- the gas-phase reaction TaCl4(OtBu) → TaCl3(OtBu) + Cl: a collision-limit estimate on PBE0-D3(BJ) (remark: not checked against measurements) log10 of an upper bound on the high-pressure rate constant in s⁻¹ at 200 °C -24.1, log10 of an upper bound on the high-pressure rate constant in s⁻¹ at 300 °C -16.8, log10 of an upper bound on the high-pressure rate constant in s⁻¹ at 400 °C -11.7
- gas-phase reaction TaCl4 → TaCl3 + Cl: a collision-limit estimate on r2SCAN-D4//PBE0-D3(BJ) (remark: not checked against measurements; a ground state's spin is unsure) log10 of an upper bound on the high-pressure rate constant in s⁻¹ at 200 °C -31.5, log10 of an upper bound on the high-pressure rate constant in s⁻¹ at 300 °C -23.2, log10 of an upper bound on the high-pressure rate constant in s⁻¹ at 400 °C -17.3
- gas-phase reaction Sn(NMe2)(OiPr)3 → Sn(OiPr)3 + NMe2: a collision-limit estimate on ωB97M-V//PBE0-D3(BJ) (remark: not checked against measurements) log10 of an upper bound on the high-pressure rate constant in s⁻¹ at 200 °C -7.6, log10 of an upper bound on the high-pressure rate constant in s⁻¹ at 300 °C -2.8, log10 of an upper bound on the high-pressure rate constant in s⁻¹ at 400 °C 0.5
- gas-phase reaction Zr(NEt2)4 → Zr(NEt2)3 + NEt2: a collision-limit estimate on ωB97M-V//PBE0-D3(BJ) (remark: not checked against measurements) log10 of an upper bound on the high-pressure rate constant in s⁻¹ at 200 °C -20.3, log10 of an upper bound on the high-pressure rate constant in s⁻¹ at 300 °C -13.1, log10 of an upper bound on the high-pressure rate constant in s⁻¹ at 400 °C -8.1